First-principles data

r²SCAN ΔSCF on r²SCAN+rVV10 geometries predicts that a surface Co atom (bonded to 9 Co, and to O of the adsorbate; 0.1 Å above the adsorbate-free surface's top heavy atom) beside intact adsorbed H2O2 on bare Co(0001) surface (1.19 nm⁻² coverage) (remark: its calibration, in a metal, may not carry over; at best metastable, as a reacted form is lower; about the mean of a spin-split line) has a binding energy of the Co 2p3/2 photoemission line (zero at the Fermi level, calibrated using one measured line) of 778.33 eV.